First-principles data

Q: What does GGA-PBEsol give for Ir2Co7Ni [No. 156] (at 10 GPa)?
A: The magnetization M is 1.17 μ_B/atom.

Q: What does GGA-PBEsol give for Cr3Co [No. 223] (remark: without LO-TO splitting)?
A: The highest-frequency Γ mode without LO–TO splitting is 296 cm-1.